YSc2N3 (space group Pmmn), (100) surface, 6.5 Å film | r2SCAN | conduction band minimum below the vacuum level 1.9 eV
InAlS3 (space group C2/m), ultrathin sheet, 2 layers thick | rVV10 | conduction band minimum below the vacuum level 5.6 eV
Ta2SnO6(110) surface (space group C2/m), 7.1-Å-thick slab | HISS+SOC | conduction band minimum below the vacuum level 2.4 eV
Ac2SiBr2 (space group P-3m1), ultrathin sheet, 2 layers thick | r2SCAN+D3(BJ) | conduction band minimum below the vacuum level 4.1 eV
Hf3TiBi2P2 (space group P3m1), (11-20) surface, 5.6 Å film | HSE06 (remark: doubtful) | conduction band minimum below the vacuum level 4.1 eV
Hg5SeTe4(100) surface (space group I-4), 20.3-Å-thick slab | HSE12s | conduction band minimum below the vacuum level 4.5 eV
ScIn3AlN5 (space group Imm2), (100) surface, 3.4 Å film | LDA | conduction band minimum below the vacuum level 3.7 eV
C3NH5Br, iodine substitutional on bromine in a sheet, 25% I doping | PBEsol+D3 (remark: doubtful) | conduction band minimum below the vacuum level 3.2 eV
thortveitite-type Co2P2O7(110) surface, 15.0-Å-thick slab | HSE06 | conduction band minimum below the vacuum level 3.3 eV
BiSbSeTe2, phosphorus substitutional on antimony in a sheet, site fraction 1/7 | HSE06 (remark: doubtful) | conduction band minimum below the vacuum level 4.4 eV
CuInS2(100) surface (space group Pnma), 12.8-Å-thick slab | HSE06 | conduction band minimum below the vacuum level 4.7 eV; vs experiment: CuInS2 (chalcopyrite, I-42d): electron affinity 4.04 eV
SrYAuSe3, slab model of the (010) surface, ~8 Å thick, indexed on the ordered crystal's axes, outermost Se replaced by S | r2SCAN | conduction band minimum below the vacuum level 3.4 eV